Simulation summary

Co [Fm-3m], A step (close-packed, with a square microfacet) on the (111) surface, unreconstructed, one layer high, from the vicinal (557) surface with terraces 12.0 Å wide by RPBE on rescaled PBEsol geometries (remark: such dipoles came out smaller than the few measured ones) -> step dipole moment per repeat unit (positive when it reduces the work function) 0.200 D
cubic Rh (rhodium) [Fm-3m, cubic], ledge along [1-12] on the (110)-oriented surface, obtained from the unreconstructed stepped (13 11 -1) surface with single-layer steps and 13.1 Å terraces by DFT-PBEsol (remark: rough, as it depends on the slab's thickness; such dipoles came out smaller than the few measured ones) -> step dipole moment per repeat unit (positive when it reduces the work function) -0.002 D
Ir [Fm-3m], step along [1-12] on the (110) surface, unreconstructed, one layer high, from the vicinal (13 11 -1) surface with terraces 13.3 Å wide by r2SCAN+rVV10 on rescaled PBEsol geometries (remark: rough, as it depends on the slab's thickness; such dipoles came out smaller than the few measured ones) -> step dipole moment per repeat unit (positive when it reduces the work function) -0.014 D
NiSi2 (nickel disilicide), open [11-2] step on the (111) surface, CaF₂ structure, non-reconstructed, from vicinal (597) with monolayer steps separated by 13.3 Å terraces, complete Si–Ni–Si sandwich on top, step-edge termination with the third lowest PBEsol energy midway between the Si-rich and Ni-rich limits, fewest neighbors on Ni (4), 1 fewer Si per edge repeat than bulk and terraces account for by r2SCAN+rVV10 on rescaled PBEsol geometries (remark: rough, as it depends on the slab's thickness; such dipoles came out smaller than the few measured ones) -> step dipole moment per repeat unit (positive when it reduces the work function) 0.011 D